DFT results

Calculations on HfO8Ti3 (space group C222, no. 21) (pressure: 12 GPa) with DFT-PBEsol yield a cell length a of 5.367 angstrom, a unit cell dimension b of 9.422 angstrom, a unit cell dimension c of 5.377 angstrom, a mass density of 5.497 g cm⁻³, an average nearest-neighbor distance of 1.912 angstrom and a min. O–1NN distance of 1.882 angstrom.
With DFT-PBE, we obtain for AlCu2GaO4 (space group P-3m1, no. 164) a cell length a of 2.951 angstrom, a unit cell dimension c of 11.50 angstrom, a mass density of 5.510 g cm⁻³ and an average nearest-neighbor distance of 1.902 angstrom.